First-principles data

We ran RPBE on r2SCAN geometries on substitutional Ti on the Ni site in amorphous Ni55W45 (averaged over sites) (remark: not checked against measurements; a learned potential made the glass) and found that its energy of substitution with Ti and Ni chemical potentials taken from the bulk elements is -0.19 eV.
We ran r2SCAN with half a core hole on an O atom (neighbours Ga at 1.87 Å (which has 4 O), Zn at 2.00 Å (4 O), Zn at 2.07 Å (4 O), Zn at 2.15 Å (4 O); 3.15 Å from the defect) at an O vacancy (charge +2; the missing O was bonded to 1 In, 1 Ga and 2 Zn; nearest metals Zn at 2.6 Å, In at 2.6 Å, Ga at 2.7 Å, Zn at 2.8 Å and Ga at 3.2 Å) in a-In–Ga–Zn–O with cation ratio In:Ga:Zn = 1:1:4 (remark: such values missed their lab check; a learned potential made the glass) and found that its O K-edge absorption onset shift relative to the same atom without the defect is 0.22 eV and its O K-edge XAS centroid shift vs. the same atom in the defect-free structure is -0.17 eV.
When an N atom (bonded to 2 C, and to 2 Ta of the surface) of intact adsorbed pyridine on bare (110)-oriented tantalum surface (areal coverage of 0.81 per square nanometer) is calculated with r2SCAN on r2SCAN+rVV10 geometries, the N Bader charge (ground state) is -1.37 e, the final-state Bader charge of N, including the core-hole charge is -1.25 e and the Bader electron gain ΔN of the adsorbate in response to core ionization (overestimates the transferred charge) is 0.76.
When one N2 molecule in boron-doped amorphous silica (4 B per 15 Si, Si30B8O72 supercell) (energetically preferred site in one glass model, centered 3.21 Å from the nearest atom of the unperturbed network, closest approach N–B at 3.11 Å) is calculated with rev-vdW-DF2 on r2SCAN+rVV10 geometries (remark: not checked against measurements; the glass is a bond-switching model), the dissolution energy (referenced to the free gas, negative if favorable) is -0.31 eV.
When the transition state of the gas-phase protolysis Ta(N(CH3)2)5 + CH3OH → Ta(N(CH3)2)4(CH3O) + HN(CH3)2 (reaction path with 2S+1 = 1) is calculated with ωB97X-D3(BJ), the magnitude of ν_imag is 632 1/cm and the Hirshfeld group charge Q of the atoms originating from the first reactant is -0.02 e.
We ran HSE06 on V_O near the amorphous-Al2O3/ZnO(11-20) interface (d_int = 0.5 Å in ZnO (interface #1), 1NN shell: 1 Al, 3 Zn) (remark: one site in one model; a metastable level; this method missed its lab check) and found that its ε(+1/0) − E_VBM, a-Al2O3 is 1.65 eV and its conduction band minimum of amorphous Al2O3 minus the (+1/0) charge transition level is 3.78 eV.
When an O atom (bonded to 2 In and 2 Zn at 1.99 to 2.31 Å) in a-In–Ga–Zn–O with cation ratio In:Ga:Zn = 5:1:3 (defect-free, melt-quenched sample 6) is calculated with LAK on r2SCAN geometries (remark: such values missed their lab check; a learned potential made the glass; the sign means little, as η is near 1), the ¹⁷O C_Q is -2.59 MHz.
We ran r2SCAN with HSE06 band edges on Cr_i in fluorite calcium difluoride (remark: a lower state may be missing; a further charge may be stable; the carriers may be the host's own; a charge may not be stable) and found that its max. stable charge state q is 4 e.
When an In atom (with a share of the trapped electrons; neighbours O at 2.16, 2.17, 2.20 and 2.64 Å; nearest metal In at 2.83 Å; 4.54 Å from the defect) at interstitial H (charge -1; as a hydroxyl; nearest metals Ga at 2.5 Å, In at 2.6 Å, In at 2.7 Å, Ga at 2.8 Å and In at 3.5 Å) in amorphous In-Ga-O with In:Ga = 2:1 is calculated with r2SCAN (remark: a learned potential made the glass; it may ionize in a larger cell; metals trap two of the electrons, and in HSE06 such forms are almost never as stable as charge +1), the s-electron gain inside the atomic sphere vs. the same atom with no defect is 0.21.
We ran PBEsol on Bi3 cluster on Ir(111) (most stable configuration found, no reaction with the surface) (remark: the same calculation in r2SCAN+rVV10 missed its lab check) and found that its E_b/n relative to isolated adatoms (positive = attractive) is -0.09 eV, its energy required to detach a single atom from the cluster onto the bare surface as an isolated adatom is -0.20 eV and its binding energy per atom relative to free atoms (positive = bound) is 4.52 eV.
We ran LAK on r2SCAN geometries on an O atom (bonded to 1 In, 1 Ga and 1 Zn; 2.64 Å from the defect) at interstitial H (charge +1; as a hydroxyl; nearest metals Ga at 2.3 Å, Zn at 2.5 Å, In at 2.6 Å, Ga at 3.0 Å and In at 3.2 Å) in a-In–Ga–Zn–O with cation ratio In:Ga:Zn = 2:3:1 (remark: such values missed their lab check; a learned potential made the glass; the sign means little, as η is near 1) and found that its ¹⁷O C_Q is 3.69 MHz.
We ran r2SCAN with semicore states on a Zn atom (bonded to 4 O at 1.86 to 2.11 Å) in amorphous Ga-Zn-O with Ga:Zn = 1:2 (defect-free, melt-quenched sample 5) (remark: such values missed their lab check; a learned potential made the glass) and found that its ⁶⁷Zn quadrupolar coupling constant C_Q is 33.6 MHz.